{"compound": "tetragonal NaAg3Zn2Si2Se8", "space_group": "P-4", "system": "donors: 10, acceptors: 10, bias: 0.3", "method": "HSE06 with spin-orbit coupling", "calculated minimum direct gap minus fundamental gap [eV]": 0.01, "conduction-band density of states mass m_d* on the n-type side [m_0]": 0.20}
{"compound": "orthorhombic CdAlSbSe", "space_group": "Pmn2_1", "system": "donors: 5, acceptors: 5, bias: 0.3", "method": "HSE06 with spin-orbit coupling", "calculated minimum direct gap minus fundamental gap [eV]": 0.00, "conduction-band density of states mass m_d* on the n-type side [m_0]": 0.15}